Simulation summary

| crystal | symmetry | case | theory | result |
|---|---|---|---|---|
| CoW<sub>2</sub>Cl<sub>10</sub> | Cc | - | r2SCAN+U+rVV10 | volume 24.4 Å³ per atom |
| Ca<sub>5</sub>Ga<sub>2</sub>Sb<sub>6</sub>(1 0 0) surface | Pbam | terminated by Ca (out of CaGa) over Ga (out of CaGa) and Sb | r2SCAN+rVV10 | E<sub>vac</sub> − E<sub>F</sub> 2.38 eV |